First-principles data

r²SCAN+rVV10 gives Ba2Ge2Te5(100) surface (Pna2_1) (terminated by Te over Ge and Te) a tensile surface stress τ averaged over in-plane directions of 0.9 N/m. DFT-r2SCAN predicts that the (010) surface of WAlB (Cmcm) (ending in Al over W) has a tensile surface stress τ averaged over in-plane directions of 4.8 N/m. r²SCAN+rVV10 predicts that Bi4Al2Sr3(110) surface (C2/c) (terminated by Bi over Al) has a tensile surface stress τ averaged over in-plane directions of 0.7 N/m. DFT-r2SCAN gives GaMnSe3(102) surface (Pnma) (terminated by Se over Se) a tensile surface stress τ averaged over in-plane directions of 0.6 N/m. DFT-r2SCAN predicts that the (110) surface plane of milotaite (PdSbSe) (terminated by Se over Pd2SbSe) has a tensile surface stress τ averaged over in-plane directions of 0.7 N/m. DFT-r2SCAN gives Al3Co(010) surface (Pnma) (terminated by Al over CoAl) a tensile surface stress τ averaged over in-plane directions of 1.0 N/m. DFT-r2SCAN predicts that Zn3Ni2La4(10-1) surface (P2/m) (terminated by Ni over La) has a tensile surface stress τ averaged over in-plane directions of 0.3 N/m. DFT-r2SCAN predicts that Mo9Se11(010) surface (Cmcm) (terminated by Se over 2 Se) has a tensile surface stress τ averaged over in-plane directions of 0.2 N/m. r²SCAN+rVV10 predicts that the (100) surface of Na2O2·8H2O (C2/c) (ending in H over O) has a tensile surface stress τ averaged over in-plane directions of 0.1 N/m. DFT-r2SCAN predicts that Nb2CAs MAX phase(0001) surface (terminated by half a plane of As over Nb) has a tensile surface stress τ averaged over in-plane directions of 4.8 N/m. DFT-r2SCAN predicts that potassium strontium orthophosphate(001) surface (Pnma) (terminated by Sr over 2 O) has a tensile surface stress τ averaged over in-plane directions of -0.2 N/m. DFT-r2SCAN gives B11 AgZr(101) surface (terminated by Zr over Ag) a tensile surface stress τ averaged over in-plane directions of 1.9 N/m. r²SCAN+rVV10 gives In3Sc2YTe6(001) surface (C2/m) (terminated by half a plane of In over 3 Te) a tensile surface stress τ averaged over in-plane directions of 0.3 N/m. r²SCAN+rVV10 predicts that ScAsS3(001) surface (Pnma) (terminated by S over As) has a tensile surface stress τ averaged over in-plane directions of 0.3 N/m. DFT-r2SCAN gives the (010) surface of GdPd2Si (Pnma) (ending in Pd over GdSi) a tensile surface stress τ averaged over in-plane directions of 0.4 N/m. DFT-r2SCAN gives the (101) surface of LaAu2Si2 (I4/mmm) (ending in half a plane of La over Au) a tensile surface stress τ averaged over in-plane directions of 1.6 N/m.